Task: estimate the r2SCAN-L result for Ru₂Al₃ (space group P-3m1).
Answer: formation enthalpy -0.5 eV per atom

Q: What does PBEsol+D3(BJ) give for NaLi₂Se₃S₆ (space group Imm2) (remark: doubtful: it includes the strain energy of another functional's geometry)?
A: The formation enthalpy is -0.5 eV per atom.

Task: estimate the LDA result for Cd₅SSe₂Te₂ (space group R3m) (remark: doubtful: it includes the strain energy of another functional's geometry).
Answer: formation enthalpy -0.4 eV per atom

Task: estimate the PBEsol result for YAg₂Al₃ (space group P6/mmm).
Answer: formation enthalpy -0.4 eV per atom

Task: estimate the PBEsol result for RbYSe₂ (space group R-3m).
Answer: formation enthalpy -1.8 eV per atom

Q: What does PBEsol give for LaIrSiN (space group P4/nmm)?
A: The formation enthalpy is -1.3 eV per atom.

Q: What does PBEsol give for SrMg₂PtGe (space group I4mm)?
A: The formation enthalpy is -0.6 eV per atom.

Task: estimate the r2SCAN result for BeHg₃TeS₃ (space group R3m).
Answer: formation enthalpy -0.4 eV per atom

Task: estimate the BEEF-vdW result for LaPtNAs (space group P4/nmm).
Answer: formation enthalpy -0.7 eV per atom

Task: estimate the PBEsol result for La2Y2O (space group P4/mmm).
Answer: formation enthalpy -1.2 eV per atom

Task: estimate the TM result for VTaSi (space group P4/nmm).
Answer: formation enthalpy -0.3 eV per atom

Q: What does HSE06+D3(BJ) give for ZrHf2Se4Te2 (space group P3m1)?
A: The formation enthalpy is -1.4 eV per atom.